PBEsol predicts that a Zn substitutional on Ga in titanium gallium carbide (Ti₁₀Ga₆C) [P-31m, no. 162] (sublattice concentration 1/18) has a substitution energy of 1.04 eV.
LAK predicts that As substituting for Pb in galena (PbS) [Fm-3m] (1 in 16) (remark: doubtful: it includes the strain energy of another functional's geometry) has a substitution energy of 2.43 eV.
AM05 gives a Bi substitutional on Se in Cd2 Mg1 S1 Se2 [Imm2, no. 44] (sublattice concentration 1/10) (remark: doubtful: it includes the strain energy of another functional's geometry) a substitution energy of 2.95 eV.
vdW-DF2 gives Sr substituting for Gd in GdVO4 [I41/amd] (1 in 6) (remark: doubtful: it includes the strain energy of another functional's geometry) a substitution energy of 3.91 eV.
SevenNet-l3i5 (machine-learned potential) predicts that an Au substitutional on Ir in B2 IrAl (sublattice concentration 1/16) has a substitution energy of 1.67 eV.
r²SCAN+rVV10 predicts that a Ru substitutional on Ir in lanthanum iridium oxide (La₅Ir₂O₁₂) [C2/m, no. 12] (sublattice concentration 1/4) (remark: doubtful: it includes the strain energy of another functional's geometry) has a substitution energy of -1.39 eV.
PBEsol predicts that a W substitutional on Ta (12-fold site) in tantalum boride (Ta₃B₂) [P4/mbm, no. 127] (sublattice concentration 1/18) has a substitution energy of -0.06 eV.
HSE06 predicts that a Mn substitutional on Fe in iron thallium sulfide (Fe₂TlS₂) [I4/mmm, no. 139] (sublattice concentration 1/10) has a substitution energy of 0.28 eV.
r²SCAN gives a P substitutional on N (site 3 of 6) in C1 N6 Nb6 W1 [Cm, no. 8] (sublattice concentration 1/12) a substitution energy of 2.74 eV.
r²SCAN+D3(BJ) gives a Hg substitutional on Tl in strontium thallium oxide (SrTl₂O₂) [R-3m, no. 166] (sublattice concentration 1/14) a substitution energy of 1.49 eV.
PBEsol predicts that an Al substitutional on Zn (site 2 of 2) in beryllium zinc telluride (BeZnTe₂) [Cm, no. 8] (sublattice concentration 1/8) (remark: doubtful: it relaxed to a cell whose proportions differ from the given one's by over 8%) has a substitution energy of 1.46 eV.
r²SCAN+D4 gives N substituting for O (site 3 of 4) in Cu4In3GaO8 [P2/m] (1 in 16) (remark: doubtful: it includes the strain energy of another functional's geometry) a substitution energy of 4.04 eV.
optB86b-vdW predicts that a Sn substitutional on Ge in rhodium germanide (Rh₃Ge₂) [P-3m1, no. 164] (sublattice concentration 1/12) (remark: doubtful: it includes the strain energy of another functional's geometry) has a substitution energy of 0.55 eV.
r²SCAN+rVV10 gives Co substituting for Ni (site 1 of 2) in Ti6Ni7Al16 [Fm-3m] (1 in 7) a substitution energy of 0.20 eV.
r²SCAN predicts that an Al substitutional on In (next to 2 As, 1 P and 1 Sb) in As6 In8 P1 Sb1 [Fmm2, no. 42] (sublattice concentration 1/16) has a substitution energy of -0.38 eV.
r²SCAN+SOC predicts that Ga substituting for Zn in W2Ir3Zn [P4/mmm] (1 in 4) (remark: doubtful: it includes the strain energy of another functional's geometry) has a substitution energy of -0.45 eV.